First-principles data

* MgCd3Se2Te2 (Cmm2), Cl substituting for Te, 1 in 8: HSE06 calculated maximum gap around the Fermi energy 1.500 eV, calculated energy gap between occupied and unoccupied states 0.000 eV